DFT results

transition-state theory on rev-vdW-DF2//r2SCAN+rVV10 predicts that the reaction CHO2* + H2 → HCOOH + H* at a full inhibitor layer of HCOOH (bound by HCOOH + OH* → CHO2* + H2O; 4.1 per nm²) on non-crystalline SiO2 with 4.1 surface OH groups per square nanometer (surface cell area 1.45 nm², p = 10 Pa) (remark: r2SCAN+rVV10 missed its lab check on layers' densities and losses; one patch of a glass that a learned potential made; the slab has a lower form) has a Arrhenius activation energy of the reaction from the adsorbed state (250 °C) of 1.15 eV, a log10 of the rate constant of the reaction from the adsorbed state in s⁻¹ (250 °C) of -1.6, a log10 of the reverse rate constant in s⁻¹ (250 °C) of 5.8, a Arrhenius activation energy of desorption of the gaseous product (250 °C) of 0.33 eV, a log10 of the rate constant of desorption of the gaseous product in s⁻¹ (250 °C) of 12.5 and a log10 of the reaction probability per collision (250 °C) of -14.4.
HSE06-D3//r2SCAN+rVV10 gives EtNH2 adsorbed on amorphous HfO2 with 6.7 OH per nm² (coverage 0.84 × 10¹⁴ cm⁻², molecular state) (remark: not checked against measurements; one small patch, and a learned potential made the glass) an adsorption energy (negative if bound) of -1.37 eV.
HSE06 on r2SCAN geometries predicts that an O atom (bonded to 2 In and 1 Zn; 3.60 Å from the defect) at interstitial H (charge +1; as a hydroxyl; nearest metals In at 2.8 Å, In at 2.8 Å, Ga at 2.8 Å, In at 2.9 Å and Ga at 2.9 Å) in a-InGaZnO4 at a low density of 4.75 g/cm³ (remark: such values missed their lab check; a learned potential made the glass) has a quadrupole coupling C_Q of ¹⁷O of 5.49 MHz.
RPBE ΔSCF on r2SCAN+rVV10 geometries predicts that a C atom (in C2H6ClSi; bonded to 3 H and Si, and to Ru of the surface) of reacted SiMe2Cl2 (split into C2H6ClSi (on Ru) and Cl (on Ru)) on pristine Ru(0001) (θ = 0.99 nm⁻²) (remark: its lab check passed, but had no case like this; other products may be lower) has a core-level C 1s binding energy (from the Fermi level, calibrated to one measured line) of 283.72 eV.
r2SCAN on r2SCAN+rVV10 geometries gives the adsorbed product of the step SiH3* → SiH2* + H* (earlier: SiH4 dissociates at its bond to H) on pristine Mo(110) (θ = 0.89 nm⁻²) (remark: the product may have lower forms) a work function with the adsorbate of 4.58 eV.
r2SCAN+rVV10 gives the reaction C8H17S* + H* → OctSH at a full inhibitor layer of 1-octanethiol (bound by OctSH + OH* → C8H17S* + H2O; 4.5 per nm²) on non-crystalline Al2O3 with 7.2 surface OH groups per square nanometer (surface cell area 1.11 nm²) (remark: one patch of a glass that a learned potential made; the saddle may be that of another motion; the slab has a lower form) a Bader charge of the reacting O atom at the transition state of -1.68 e, a Bader charge of the reacting Al atom at the transition state of 2.53 e, a Bader charge of the reacting H atom at the transition state of 0.04 e and a Bader charge of the reacting S atom at the transition state of -0.21 e.
PBE0-D3(BJ)//ωB97X-D3(BJ) predicts that the gas-phase ion-pair formation e⁻ + Ge(SiH3)3 → Ge(SiH3)2⁻ + SiH3⁺ + e⁻ (remark: not checked against measurements) has a thermochemical threshold energy at 0 K of 8.59 eV.
PBE0-D3(BJ)//ωB97X-D3(BJ) predicts that the gas-phase dissociative electron attachment e⁻ + Co(CO)2(NO)(NCMe) → Co(CO)2(NCMe)⁻ + NO (NCMe: acetonitrile) (remark: not checked against measurements; the double hybrid and the other functionals disagree) has a thermochemical threshold energy at 0 K of 1.31 eV.
HSE06 ΔSCF on r2SCAN+rVV10 geometries predicts that a Si atom (in C4H12NSi; bonded to 2 H and N, and to N of the surface) of the adsorbed product of the step N-H* + SiH2(NEt2)2 → N-SiH2(NEt2)* + HNEt2 on NH2/NH-terminated β-Si3N4(0001) with 6.0 NH2 nm⁻² and 6.0 NH nm⁻² (θ = 0.67 nm⁻²) (remark: not checked against measurements; the product may have lower forms) has a core-level Si 2p3/2 binding-energy shift (relative to Si bonded to 2 H and 2 N in gaseous SiH2(NEt2)2) of -1.11 eV.
ωB97X-D3(BJ) gives gaseous AlCl2(dmp)⁺ (doublet, cation of: dichloro(3-dimethylaminopropyl)aluminium) a Al-Cl distance (center to ligand) of 2.064 Å, a Al-C distance (center to ligand) of 2.298 Å, a Al-N distance of 1.955 Å, a smallest C-Al-Cl angle of 103 degrees, a largest C-Al-Cl angle of 105 degrees and a C-Al-N angle of 88 degrees.
r2SCAN+rVV10 predicts that a coherent epitaxial Cu film on Ni(100) (1 ML coverage) has a work function of 4.74 eV, a shortest distance from the first layer to substrate Ni of 2.47 Å, a Bader charge per atom of the first layer of -0.01 e, a magnitude of the top layer's Hirshfeld spin moment per atom of 0.02 μB and a top layer's d-band centre relative to the Fermi level of -2.42 eV.
DFT-r2SCAN gives an O atom (bonded to 3 In and 1 Ga; 3.09 Å from the defect) at an O vacancy (charge 0; the missing O was bonded to 2 In and 2 Zn; nearest metals In at 1.7 Å, Zn at 2.1 Å, In at 2.2 Å, Zn at 2.6 Å and Ga at 3.2 Å) in amorphous InGaZnO_x (In/Ga/Zn molar ratio 3/1/1) (remark: not checked against measurements; a learned potential made the glass; with the core hole its sign may differ) an initial-state O 1s binding-energy shift (relative to its element's mean in the defect-free film) of 0.80 eV and an initial-state O 1s binding-energy shift (relative to the same atom without the defect) of 0.11 eV.